When Si(OH)F2-CH2SiH3 Si-C bond oxidation by the anion HO2⁻ in aqueous solution, cluster model of SiC or SiCO (3 additional explicit water molecules, 1 M etchant, stepwise oxidation) is calculated with DLPNO-CCSD(T)/CBS//B3LYP-D4 plus ωB97M-V/SMD solvation (remark: this method missed its lab check; B3LYP-D4 and ωB97M-V disagree, so the saddle may be misplaced), the Gibbs free energy barrier at 25 °C (largest rise from the reactants or any preceding minimum, including off-path minima) is 95.3 kJ/mol and the log10 k (Eyring, per bond, k in s⁻¹, 25 °C, 1 M etchant) is -3.9.
When the etch step (*O)3SiF + HF(g) + HF(g) → (*O)2SiF2 + *OH + HF(g) (HF breaking the Si-O back bond, with a second HF as the proton's relay) on α-quartz SiO2(10-10) with 7.6 vicinal silanols per nm² (periodic slab with a lateral area of 1.31 nm²) is calculated with HSE06-D3(BJ)//r2SCAN+rVV10 with a ωB97M-V cluster correction (remark: not checked against measurements; a better way to the gas may need less; the reference surface relaxed to a lower form), the energy required to desorb the volatile reaction product is 0.25 eV.
When Ru_{i} in MgAl2O4 spinel (optimal growth conditions for doping, Ru at 0 eV on a chemical-potential scale where the pure element is 0) is calculated with r2SCAN with HSE06 band edges (remark: a lower state may be missing; the guest may have taken a host atom's site; an unsure finite-size correction; not checked against measurements), the charge-state +4 formation energy (EF at the VB maximum) is -4.18 eV.
When Ru substituting for Ni at the coincidence interface of NiAl(110) with Ta-terminated WC-type TaN(0001) (one solute atom per 1.51 nm², with TaN strained 1.5% and -0.6% to fit a 13:20 surface-cell match at 16.1° rotation) is calculated with RPBE (remark: the same calculation in r2SCAN missed its lab check; an idealized interface, with no sites tried inside the TaN; the conductor would break within itself first), the Rice-Wang change in cleavage work per impurity atom (negative when embrittling), impurity left on the TaN side of the cleaved interface is 0.77 eV.
We ran HSE06 (partly with r2SCAN force constants) + T-matrix on Li_{i} in rutile SnO2 (in the q = +1 charge state) (remark: not checked against measurements; the defect's scattering is probably a little low; a charged defect's resonance can depend on the cell's size) and found that its minimum resonant phonon-scattering frequency, sharp or broad, from the phase shifts δ(ω) is 2.7 THz.
We ran optB88-vdW//rev-vdW-DF2 on the elementary step CH3CH2I* → CH3CHI* + H* on CH3-covered Ru(0001) with 5.9 preadsorbed CH3 per nm² (simulation cell of 1.02 nm² in the surface plane) (remark: not checked against measurements; an adsorbed state may be short-lived) and found that its reaction energy with each species adsorbed separately is 0.22 eV.
We ran B3LYP-D4/C-PCM on the first intermediate in the aqueous oxidation of the Si-Ge bond of Si(OH)3-Ge(SiH3)3 (a cluster model of SiGe) by HO2⁻ (3 further explicit waters, etchant at 1 mol/L, multistep oxidation; at this point: adduct) and found that its r(Si–Ge_leaving) is 2.431 Å.
We ran HSE06 on r2SCAN geometries on a Zn atom (bonded to 4 O at 1.92 to 2.00 Å) in In-Zn-O in the amorphous phase (In:Zn at. ratio 1:3) (pristine, quenched model 6) (remark: such values missed their lab check; a learned potential made the glass) and found that its nuclear quadrupole coupling constant C_Q of ⁶⁷Zn is -16.8 MHz.
We ran DFT-HSE06 on the Li_{Ga}–Zn_{Ga} complex in GaN (charge -1, spin 1, about Cs symmetry, nucleus: N with 3 Ga at 1.91 to 1.92 Å and 1 Zn at 2.03 Å, 5.32 Å from the atom with the most spin) and found that its isotropic ¹⁴N hfcc is 4.72 MHz, its ¹⁴N anisotropic hyperfine constant b (A∥ = a + 2b) is 2.02 MHz, its ¹⁴N quadrupole coupling constant e²qQ/h is -0.43 MHz, its η_EFG is 0.49, its spin density integrated over the atom's Voronoi cell is 0.075 electrons and its l = 0 projected spin population in the atom's PAW sphere is 0.004 electrons.
We ran harmonic transition-state theory on rev-vdW-DF2 on the reaction Rh(MeCp)(chd)* → Rh(cyclo[CH2CHCHCHCHCH])(MeCp)* + H* on Rh(100) (chd: 1,3-cyclohexadiene) (remark: this method missed its lab check on barriers; a lower path, on which other bonds change too, may exist) and found that its log10 of the reactive uptake coefficient per gas-surface collision at T = 300 °C is 0.0.
We ran HISS on H_{i} in cubic BAs (F-43m) (μ_tot(q = 0) = 1 μB, μ_tot(q = -1) = 0 μB, q = 0 in a metastable atomic configuration) (remark: from an extrapolated curve; such barriers missed their lab check, and real ones can be far lower) and found that its classical electron trapping barrier from configuration-coordinate potential energy curves, defect charge 0 before capture is 0.91 eV.
When Cl/W(110) (Cl at 1.8 at./nm², strongest binding site) is calculated with BEEF-vdW on rescaled rev-vdW-DF2 geometries (remark: the same calculation in rev-vdW-DF2 missed its lab check on pure metals), the E_ads (Cl, ref. HCl − ½ H2 gas), negative if exothermic is -1.76 eV.